DFT results

hexagonal silica (space group P6122, no. 178)
functional: r2SCAN
shear modulus: 33.7 GPa
Young's modulus: 92.3 GPa
experiment: SiO2 (amorphous, fused quartz): shear modulus 31 GPa (293 K); SiO2 (amorphous, fused silica): Young's modulus 73.1 GPa (298 K)

orthorhombic tantalum tungsten molybdenum boride Ta5W2Mo2B2 (space group Cmmm, no. 65)
functional: r2SCAN
shear modulus: 135 GPa
Young's modulus: 348 GPa